DFT results

Within r2SCAN+D3(BJ), 1T-niobium(IV) selenide (P$\bar{3}$m1, No. 164) (uniaxial strain ∥ [1$\bar{1}$00]: +2.4%, transverse dimensions constant) is found to have an electronic DOS in a window of about ±0.2 eV centered on the Fermi energy of 0.636 states/eV per atom, a Fermi-surface average of v$_{F}$ of 4.322 10⁵ m/s, a strain energy of 5.200 meV per atom and a longitudinal stress in uniaxial tension (+) or compression (−) of 3.058 GPa.